Simulation summary

| formula | symmetry | system | theory | result |
|---|---|---|---|---|
| In₂Ti₆C | P4/mmm | - | DFT-HSE06 | electronic density of states near the Fermi level (within about 0.2 eV) 0.681 states/eV per atom |
| ordered IrGa₀.₅Al₀.₅ | P4/mmm | - | WC | electronic density of states near the Fermi level (within about 0.2 eV) 0.419 states/eV per atom; Fermi velocity averaged over the Fermi surface 3.275 10⁵ m/s |
| ZnFe₆Ge | P4/mmm | +1.6% biaxial strain in (001), no Poisson relaxation | AM05 | electronic density of states near the Fermi level (within about 0.2 eV) 0.498 states/eV per atom; DOS spin polarization near E_F -49.29 %; largest single-site spin moment (m_max) 2.473 Bohr magnetons |
| TaNb3AsN3 | Pmm2 | - | DFT-r2SCAN | electronic density of states near the Fermi level (within about 0.2 eV) 0.412 states/eV per atom |